{"formula": "Mg5In(100) surface", "sg": "No. 38", "case": "d_slab = 9.7 Å", "xc": "TM", "remark": "doubtful", "electronic density of states near the Fermi level (within about 0.2 eV) [states/eV per atom]": 0.442}
{"formula": "CaAg2Ga", "sg": "No. 166", "xc": "LDA", "electronic density of states near the Fermi level (within about 0.2 eV) [states/eV per atom]": 0.379, "Fermi velocity averaged over the Fermi surface [10⁵ m/s]": 8.547}
{"formula": "Ti6C5", "case": "(110) film, about 9 Å thick, with Zr for the outermost Ti", "xc": "PBEsol", "electronic density of states near the Fermi level (within about 0.2 eV) [states/eV per atom]": 0.429}
{"formula": "Al12Si(001) surface", "sg": "No. 204", "case": "d_slab = 7.6 Å", "xc": "LDA", "remark": "doubtful", "electronic density of states near the Fermi level (within about 0.2 eV) [states/eV per atom]": 0.424}
{"formula": "ScSbSe", "sg": "P4/nmm", "case": "(110) surface, 13.4 Å film", "xc": "HISS", "remark": "doubtful", "electronic density of states near the Fermi level (within about 0.2 eV) [states/eV per atom]": 0.387}
{"formula": "Sc3RuGa2Al3", "sg": "P-62m", "case": "(10-10) surface, 22.9 Å film", "xc": "PBEsol", "electronic density of states near the Fermi level (within about 0.2 eV) [states/eV per atom]": 0.644}
{"formula": "fcc metallic silver(311) surface", "case": "d_slab = 4.9 Å", "xc": "PBEsol", "electronic density of states near the Fermi level (within about 0.2 eV) [states/eV per atom]": 0.268}
{"formula": "Nb4B2SnS(11-20) surface", "sg": "No. 187", "case": "d_slab = 8.2 Å", "xc": "r2SCAN+SOC", "electronic density of states near the Fermi level (within about 0.2 eV) [states/eV per atom]": 0.563}